Q: What does rev-vdW-DF2 give for SrGa8Ge3Br32 (C2/m)?
A: The formation energy from the elements is -0.83 eV/atom.

Task: estimate the r2SCAN+D4 result for SbSe$_{2}$ (R$\bar{3}$m).
Answer: compression modulus 36 GPa

Q: What does r2SCAN+rVV10 give for ScTe$_{3}$ (P2$_{1}$/m)?
A: The formation energy from the elements is -0.80 eV/atom.

Task: estimate the r2SCAN meta-GGA result for C$_{5}$HfZr$_{5}$ (Cm).
Answer: magnetic moment per atom 0.00 Bohr magnetons per atom

Task: estimate the r2SCAN meta-GGA result for an AlB2-type manganese diboride(10$\bar{1}$1) slab (remark: on (10−11), next to B and Mn).
Answer: activation barrier E$_{a}$ for dissociative adsorption of H$_{2}$(g) calculated with the r2SCAN functional 0.422 eV and transition-state energy E$_{TS}$ for dissociative adsorption of H$_{2}$ (r²SCAN) 0.42 eV

Task: estimate the r2SCAN+rVV10 result for the point defect v$_{\mathrm{Se}}^{0}$ in SeTa$_{2}$Te$_{2}$ (C2/m) (Se-rich).
Answer: formation energy E$_{f}$ 3.56 eV

Q: What does a fit to the RPA's screening (on r2SCAN's bands) give for Sc$_{2}$Se$_{3}$ (scandium(III) selenide) (Fddd)?
A: The range-separation parameter μ is 1.24 Å⁻¹.

Q: What does r2SCAN meta-GGA give for an AgBaIn$_{4}$(010) slab (Cmcm)?
A: The E$_{surf}$ is 0.54 J m-2.

Q: What does r2SCAN+rVV10 give for Ag$_{4}$Te$_{4}$Tl$_{5}$ (I4/m)?
A: The compression modulus is 31 GPa.

Q: What does rev-vdW-DF2 give for F$_{48}$S$_{7}$W (Im$\bar{3}$m)?
A: The ρ$_{calc}$ is 2.58 g/cm3 and the energy relative to competing phases is 10 meV/atom.

Task: estimate the r2SCAN meta-GGA result for the (010) surface of La5Sb4Te (Immm).
Answer: E$_{surf}$ 0.53 J m-2

Task: estimate the r2SCAN meta-GGA result for Ti2CaBaO6 (Fm-3m, cubic).
Answer: modulus of elasticity in shear 119 GPa and Young modulus 294 GPa

Q: What does r2SCAN meta-GGA give for MgHf2N3 (Pnma) (remark: 87% if the elements aren't told apart)?
A: The area fraction of the dominant facet family in the Wulff shape is 52.9 %.

Q: What does the study of doping limits (r2SCAN, against HSE06's band edges) give for MoO$_{5}$Zr (C2/c)?
A: The E$_{C}$ − E$_{F}$ at the n-type doping limit is 0.81 eV and the p-type doping limit relative to the valence band maximum is 2.10 eV.

Q: What does r2SCAN meta-GGA give for Au$_{5}$CaMg (I$\bar{4}$m2)?
A: The ρ$_{calc}$ is 12.83 g/cm3, the energy relative to competing phases is -10 meV/atom, the E$_{coh}$ is 3.56 eV/atom and the DOS at the Fermi level is 0.32 per eV per atom.

Task: estimate the r2SCAN+rVV10 result for GaSc$_{4}$Te$_{3}$ (P2/c).
Answer: modulus of elasticity in shear 41 GPa and Young modulus 101 GPa